DFT results

* orthorhombic Sn$_{12}$Ge$_{4}$O$_{31}$S in Fmm2: DFT-HSE06 formation enthalpy -1.57 eV atom⁻¹
* tetragonal LiBe$_{2}$InTe$_{4}$ in I$\bar{4}$: DFT-HSE06 formation enthalpy -0.61 eV atom⁻¹
* trigonal Cu$_{4}$S$_{3}$ in P$\bar{3}$m1: DFT-r2SCAN formation enthalpy -0.26 eV atom⁻¹
* triclinic Fe$_{2}$CoNiSb$_{8}$ in P$\bar{1}$: DFT-r2SCAN formation enthalpy -0.03 eV atom⁻¹